With r2SCAN+rVV10, we obtain for the reaction O-H* + Ru(dmbd)(CO)3 → O-Ru(CO)3(dmbd·H)* (Ru(dmbd)(CO)3 = tricarbonyl(2,3-dimethylbutadiene)ruthenium) at a full inhibitor layer of bis(dimethylamino)dimethylsilane (bound by SiMe2(NMe2)2 + H* → SiC4H12N* + C2H7N; 2.1 per nm²), less one molecule per cell, on amorphous SiO2 with 4.1 OH per nm² (1.45 nm² cell) (remark: one patch of a glass that a learned potential made; the reference layer relaxed to a lower form; the slab has a lower form) a net Bader charge of the reacting O atom at the TS of -1.47 e, a net Bader charge of the reacting H atom at the TS of 0.46 e, a net Bader charge of the reacting Ru atom at the TS of 1.06 e and a net Bader charge of the reacting C atom at the TS of -0.36 e.